Computed values

compound; space group; theory; ρ_calc [g/cm³]; formation energy with respect to competing phases [meV/atom]; atomisation energy per atom [eV/atom]; density of states at the Fermi level [per eV per atom]
cubic NiGaSn; F-43m, #216; r2SCAN meta-GGA; 7.95; 44; 3.82; 0.31